First-principles data

amorphous In-Ga-Zn-O (In:Ga:Zn = 1:3:2), O atom (bonded to 1 In, 1 Ga and 1 Zn at 1.82 to 2.17 Å), defect-free, quenched sample 1 / HSE06 on r2SCAN geometries (remark: such values missed their lab check; a learned potential made the glass) / nuclear quadrupole coupling constant C_Q of ¹⁷O: 5.55 MHz
the reaction MoO2(NH)* → MoO(OH)N* on Mo/N-terminated β-Mo2N(001) / harmonic transition-state theory on RPBE//rev-vdW-DF2 / log10 of the forward rate constant in s⁻¹ at 200 °C: -5.2 / log10 of the forward rate constant in s⁻¹ at 300 °C: -2.1 / log10 of the forward rate constant in s⁻¹ at 400 °C: 0.2 / base-10 logarithm of the reverse reaction rate constant in s⁻¹ at 300 °C: -0.1
CoSi2 in Fm-3m, freestanding 1.23-nm-thick (111)-oriented thin film, 12 atomic layers, both faces Si-terminated and cut 0.77 Å above the next Co layer, with 8.2 H atoms/nm² adsorbed in an ordered layer on the top face / PBEsol on rescaled r2SCAN geometries (remark: not checked against measurements) / adsorption energy per H atom relative to ½ H2 (negative = bound, no ZPE): -0.41 eV
the gas-phase reaction AlHBr2 → AlBr2 + H / a collision-limit estimate on CCSD(T)//PBE0-D3(BJ) with Lindemann falloff (remark: not checked against measurements) / lg(k_upper / s⁻¹) at 300 °C, 100 Pa of N2: -18.6
the Σ99 (7 7 10)[1-10] symmetric tilt grain boundary in bcc Mo / r2SCAN (remark: this method missed its lab check) / excess energy of the grain boundary per unit area: 1.952 J m-2 / excess volume per unit interface area: 0.20 Å
pyrrole adsorbed on bare anatase TiO2(101), coverage 0.86 per nm², intact / r2SCAN+rVV10 / adsorption energy (negative if bound): -0.89 eV
TiAl3 in I4/mmm, 0.2 at.% excess Ti, D022 structure / PBEsol + dilute-defect thermodynamics (remark: the same calculation in r2SCAN missed its lab check on diffusion in compounds; a lower path may exist) / effective Ea of diffusion by the divacancy mechanism at 300 °C, c direction, sum of formation and migration energies: 6.24 eV
In-Ga-O in the amorphous phase (In:Ga at. ratio 3:1), In atom (neighbours O at 2.09, 2.10, 2.13, 2.21 and 2.21 Å; nearest metal In at 3.24 Å; 2.32 Å from the defect) at an O vacancy (charge +1; the missing O was bonded to 3 In and 1 Ga; nearest metals Ga at 1.8 Å, In at 2.3 Å, In at 2.4 Å, In at 3.2 Å and In at 3.7 Å) / HSE06 on r2SCAN geometries (remark: not checked against measurements; a learned potential made the glass; it may ionize in a larger cell; this method's Ga and In couplings were 30 to 70% too small in two measured radicals; the isotropic part lacks core polarization; this form is never the stable one in HSE06) / a_iso(¹¹⁵In): 182 MHz / A_min(¹¹⁵In) (hyperfine principal value of smallest magnitude): 170 MHz / ¹¹⁵In HFCC (intermediate-magnitude principal component): 172 MHz / largest-magnitude eigenvalue of the In-115 hyperfine matrix: 203 MHz
the gas-phase insertion MoCl4 + SiCl2 → Mo(SiCl3)Cl3 / ωB97X-D3(BJ) / Mo–Cl interatomic distance for the bond that reacts in the first reactant: 2.22 Å / Mayer's bond order for the reacting molybdenum-chlorine bond in the first-listed reactant: 1.12 / Hirshfeld charge of Mo in the first reactant: 0.61 e
SiBrN(CH3)2 on Si-terminated tetragonal WSi2(112) / rev-vdW-DF2 / smallest bond length between N of the adsorbate and Si of the surface: 1.97 Å / shortest Si-Si bond length at the adsorbate/surface interface: 2.30 Å / smallest bond length between Si of the adsorbate and W of the surface: 2.45 Å / r(C–N) within the adsorbate: 1.49 Å / r(N–Si) within the adsorbate: 1.88 Å / r(Si–Br) within the adsorbate: 2.27 Å
W in Im-3m, point defect Ag_W / RPBE on r2SCAN geometries (remark: not checked against measurements) / solution energy of Ag relative to bulk Ag: 2.46 eV
one N atom replacing one O atom in amorphous In-Ga-Zn oxide (In:Ga:Zn atomic ratio 3:1:1), mean over sites, Fermi level at the conduction band minimum, against ½N2 and ½O2 / HISS (remark: a learned potential made the glass; not checked against measurements, and a related check on crystals missed; a single hole may be bound too weakly) / defect formation energy E^f[X^q] for q = 0: 4.73 eV
an intermediate of the gas-phase ligand exchange HfI4 + AlH3 → HfHI3 + AlH2I, singlet, with both the old and the new bonds / PW6B95-D3(BJ)//ωB97X-D3(BJ) (remark: not checked against measurements) / enthalpy relative to the separated reactants at 298 K: -124.5 kJ/mol
free-standing rutile (P42/mnm) GeO2(101) slab with 6 cation layers, 2×1 cell, with 5 H2O taken up on each face per 46 Å² cell / r2SCAN+rVV10 (remark: not checked against measurements) / layer-averaged bond length for cation layer 1 (layer 1 outermost, both faces averaged): 1.884 Å / layer-averaged bond length for cation layer 2 (layer 1 outermost, both faces averaged): 1.887 Å / layer-averaged bond length for cation layer 3 (layer 1 outermost, both faces averaged): 1.887 Å
amorphous In-Ga oxide (In:Ga = 1:1), O atom (bonded to 3 In and 1 Ga; 3.84 Å from the defect) at interstitial H (charge -1; as a hydroxyl; nearest metals Ga at 2.4 Å, Ga at 2.5 Å, In at 2.7 Å, In at 2.7 Å and Ga at 2.7 Å) / r2SCAN (remark: such values missed their lab check; a learned potential made the glass; metals trap two of the electrons, and in HSE06 such forms are almost never as stable as charge +1; includes a lasting rearrangement of the glass) / nuclear quadrupole coupling constant C_Q of ¹⁷O: -2.37 MHz / asymmetry parameter of the nuclear quadrupole interaction: 0.70
the gas-phase abstraction BBr3 + H → BBr2 + HBr / PW6B95-D3(BJ)//ωB97X-D3(BJ) / reaction enthalpy ΔHr (298 K): 49.0 kJ/mol
Au adatom on freestanding monolayer β-antimonene / rev-vdW-DF2 / thermodynamically stable charge state with the Fermi level at mid-gap: 0.00 e
Ir4Ca3Si4 in I-43m, r2SCAN structure / r2SCAN + SOC + Boltzmann transport with a constant mean free path (remark: the same calculation in r2SCAN missed its lab check) / ordinary Hall coefficient R0 in the weak-field limit at 295 K (negative for electron-like carriers): -1.26 ×10⁻¹⁰ m³/C
the (411) twin boundary in β-Sn / r2SCAN (remark: not checked against measurements) / work of separation of the perfect crystal along the grain boundary planes: 1.01 J m-2
wurtzite BeO with 4.17% Mg on the cation sublattice, stress-free, one quasi-random Be46Mg2O48 cell, single domain / r2SCAN+rVV10 (remark: not checked against measurements) / piezoelectric tensor component d33: 1.3 pm/V / piezoelectric tensor component d31: -0.7 pm/V / piezoelectric tensor component d15: -0.6 pm/V / piezoelectric strain coefficient d33,f of a laterally clamped film, along c: 1.03 pm/V
C54-TiSi2, with a the shortest axis and c the longest / TASK (remark: not checked against measurements) / areal ballistic conductance for transport normal to the (111) plane: 0.637 ×10¹⁵ S/m² / ballistic conductance per area, mean over all planes: 0.617 ×10¹⁵ S/m²
bare silicon (001) wafer surface, 2×1 reconstructed, reaction SiH2(g) → SiH2* (addition to dangling bonds; the Si atom bridges the two sites) at neighbouring atoms of two dimers in one row (bare Si and bare Si), 2.36 nm² cell / HSE06-D3(BJ)//r2SCAN+rVV10 (remark: not checked against measurements; a state with two lone dangling bonds may have a lower, spin-polarized form; a structure isn't fully relaxed) / reaction energy ΔE, separated reactants → product: -3.61 eV
methylated amorphous SiO2 as a model for SiOCH, with 2.8 Si–CH3 nm⁻² and 1.4 OH nm⁻², reaction EtSH → SEt* + H* (by S-H scission, opening one of the surface's Si-O bonds; EtSH = ethanethiol), 1.45 nm² cell, gas at 10 Pa / transition-state theory on HSE06-D3(BJ)//r2SCAN+rVV10 (remark: r2SCAN+rVV10 missed its lab check on sticking probabilities; one patch of a glass that a learned potential made; the product can fall back, so it assumes a further step that takes 1 s; the slab may have a lower form) / common logarithm of the net per-site reaction rate in s⁻¹ at 150 °C, competition from other reactions ignored: -10.6 / common logarithm of the net per-site reaction rate in s⁻¹ at 250 °C, competition from other reactions ignored: -10.6 / common logarithm of the net per-site reaction rate in s⁻¹ at 350 °C, competition from other reactions ignored: -11.1 / common logarithm of the net per-site reaction rate in s⁻¹ at 450 °C, competition from other reactions ignored: -11.4
non-crystalline HfO2, one Ne atom, at one cell's bottleneck, in a ring of 4 Hf and 4 O atoms, centred 1.37 Å from the nearest atom of the undisturbed glass, closest contact Ne to O 2.12 Å / transition-state theory on r2SCAN+rVV10 (remark: not checked against measurements; a learned potential made the glass; bonds of the glass change; uncertain by an order of magnitude or more; a real film may be far more permeable) / log_10 of the 25 °C dilute-gas permeability through that cell, expressed in mol s⁻¹ m⁻¹ Pa⁻¹: -77.0 / log_10 of the 200 °C dilute-gas permeability through that cell, expressed in mol s⁻¹ m⁻¹ Pa⁻¹: -53.8 / log_10 of the 400 °C dilute-gas permeability through that cell, expressed in mol s⁻¹ m⁻¹ Pa⁻¹: -42.0
AlN(0001), with NH2 on three in four of the top Al atoms and NH3 on the rest, Al atom (bonded to 3 C, and to N of the surface) of intact adsorbed AlMe3, coverage 1.00 per nm² / PBEsol ΔSCF on r2SCAN+rVV10 geometries (remark: its lab check passed, but had no case like this; the slab has an unscreened polarization field; the slab's own field lowers the top's lines by roughly 0.55 eV against the substrate's) / Al 2p3/2 binding energy shift relative to the substrate peak: -1.06 eV
8-formula-unit cell of brookite TiO2 with 4 Ce substituted for Ti, one quasi-random cell, stress-free, space group P1 / HSE06 on r2SCAN+rVV10 geometries (remark: not checked against measurements; the brookite cell is partly reconstructed; the brookite cell's phonons weren't tested) / calculated VBM–CBM gap: 3.47 eV
amorphous Si3N4 with 4.3 NH2 and 4.3 NH per nm², reaction N-H* + MoCl5 → N-MoCl4* + HCl at a full inhibitor layer of benzotriazole (bound by benzotriazole + NH2* → C6H4N3* + NH3; 3.4 per nm²), 1.16 nm² cell / rev-vdW-DF2//r2SCAN+rVV10 (remark: not checked against measurements; its edge-sharing tetrahedra may be unusually reactive; one patch of a glass that a learned potential made; other bonds change too; the by-product is still bonded; the slab has a lower form) / reaction energy to the intermediate prior to byproduct loss, referenced to infinitely separated reactants: 0.58 eV
Ru_4 cluster supported on a MoS2 monolayer, unreacted with the surface / rev-vdW-DF2 (remark: the same calculation in r2SCAN+rVV10 missed its lab check) / energy of the heaped or upright form less the flat-lying form: -0.98 eV
single-atom B adsorbate on the Rh(111) facet / rev-vdW-DF2 / net Bader charge of the adsorbate: 0.32 e / work function change upon adsorption at one adsorbate per 1.01 nm²: 0.07 eV / maximum harmonic vibrational wavenumber of the adsorbate: 553 cm⁻¹
the gas-phase reaction SiMe3Cl + H2O → SiMe2Cl(OH) + CH4 / transition-state theory on ωB97M-V//PBE0-D3(BJ) (remark: not checked against measurements; the barrier from the reactants' complex may be much higher) / log10 of the pseudo-first-order rate constant in s⁻¹ at 100 Pa of co-reactant and 200 °C: -17.8 / log10 of the pseudo-first-order rate constant in s⁻¹ at 100 Pa of co-reactant and 300 °C: -14.2 / log10 of the pseudo-first-order rate constant in s⁻¹ at 100 Pa of co-reactant and 400 °C: -11.7
epsilon1-Cu3Ge in Pmmn, (010) top surface, current in that plane and perpendicular to [100], single crystal with fully diffuse surfaces, with the a axis shorter than b / r2SCAN + a Boltzmann size-effect model (remark: not checked against measurements; its bulk resistivity comes from a calculation that missed its lab check) / electrical resistivity as a 5 nm thin film at 295 K: 22.3 uOhm cm / electrical resistivity as a 10 nm thin film at 295 K: 15.8 uOhm cm / electrical resistivity as a 20 nm thin film at 295 K: 12.3 uOhm cm
gas-phase dissociation BH3(NMe3) → BH3 + NMe3 / r2SCAN-D4//ωB97X-D3(BJ) (remark: not checked against measurements) / dissociation energy at 0 K: 1.57 eV